Calculated properties

compound; space group; system; functional; result; experiment
3C-carborundum; -; (110)-plane biaxial strain: +1%; revPBE+D3; calculated band gap 1.33 eV; unstrained SiC (3C, F-43m): band gap 2.39 eV
HfNbGe₂ (hafnium niobium germanide); P4/mmm; -; PET-MAD-S 1.6 (machine-learned potential); "shear modulus (Hill average) 54.29 GPa; Young's modulus (Hill average) 144.4 GPa; elastic constant C11 218.7 GPa; elastic constant C12 172.5 GPa; elastic constant C13 34.59 GPa; elastic constant C33 351.3 GPa"; -